First-principles data

[PBEsol + Landauer transport] Σ99 (771)[1-10] symmetric tilt grain boundary in fcc Ag (remark: the same calculation in r2SCAN missed its lab check; a lower structure may exist; may depend on the cell's size; the boundary changed form in its last relaxation): Sharvin-corrected specific resistance = 0.175 fΩ m², mean electron reflectance = 13.7 %, Landauer conductance per unit area = 0.7791 ×10¹⁵ S/m²
[LAK + Landauer transport] the bcc Mo(110) / L12 Al3Li(111) junction, listed from the bottom up, matched at 12:3 surface cells, strained by up to 2.5%, close-packed rows parallel (remark: the same calculation in r2SCAN missed its lab check on sharp joins of pure metals; an idealized interface): Sharvin-corrected specific resistance = 1.49 fΩ m², mean probability of electron backscattering into the lower Mo for incidence from that side = 64.2 %, mean backscattering probability for electrons from the upper Al3Li = 55.0 %, Landauer conductance per unit area = 0.3998 ×10¹⁵ S/m²
[r2SCAN + Landauer transport] the (211) twin boundary in θ-CuAl2 (remark: this method missed its lab check on pure metals' clean boundaries; may include another fault beside the boundary): Sharvin-corrected specific resistance = 0.915 fΩ m², mean electron reflectance = 46.5 %, Landauer conductance per unit area = 0.5085 ×10¹⁵ S/m²
[r2SCAN + Landauer transport] bcc Mo(110) / CrB-type HfAl(001) junction, listed bottom to top, 12:5 surface-cell match, strain ≤ 2.6%, close-packed rows parallel (remark: this method missed its lab check on sharp joins of pure metals; an idealized interface; it has moments that may be an artifact): Sharvin-corrected specific resistance = 2.88 fΩ m², mean probability of electron backscattering into the lower Mo for incidence from that side = 80.4 %, mean backscattering probability for electrons from the upper HfAl = 47.0 %, Landauer conductance per unit area = 0.2212 ×10¹⁵ S/m²
[r2SCAN + Landauer transport] Σ3 (110)/(114)[1-10] asymmetric tilt grain boundary in CsCl-type IrAl (remark: this method missed its lab check on pure metals' clean boundaries; may not be converged): Sharvin-corrected specific resistance = 10.3 fΩ m², average probability that an electron coming from the (110) grain is reflected = 76.0 %, average probability that an electron coming from the (114) grain is reflected = 76.5 %, Landauer conductance per unit area = 0.07389 ×10¹⁵ S/m²
[PBEsol + Landauer transport] Σ3 (111)[1-10] symmetric tilt grain boundary (coherent twin) in fcc Rh (remark: the same calculation in r2SCAN missed its lab check): Sharvin-corrected specific resistance = 0.0775 fΩ m², mean electron reflectance = 14.6 %, Landauer conductance per unit area = 1.878 ×10¹⁵ S/m²
[PBEsol + spin-orbit coupling + Landauer transport] fcc iridium (111) junction containing 6.9 fluorine atoms per square nanometre at the interface, aligned leads with parallel close-packed rows, layers given bottom to top (remark: the same calculation in r2SCAN missed its lab check on sharp joins of pure metals; an idealized interface; a lower structure may exist): Sharvin-corrected specific resistance = 0.856 fΩ m², mean electron reflectance = 60.8 %, Landauer conductance per unit area = 0.7103 ×10¹⁵ S/m²
[LAK + Landauer transport] asymmetric 24.7° tilt grain boundary about [110], (-6 6 5)/(-7 7 1) in bcc Mo (remark: the same calculation in r2SCAN missed its lab check): Sharvin-corrected specific resistance = 0.939 fΩ m², average probability that an electron coming from the (-6 6 5) grain is reflected = 52.3 %, average probability that an electron coming from the (-7 7 1) grain is reflected = 51.0 %, Landauer conductance per unit area = 0.5501 ×10¹⁵ S/m²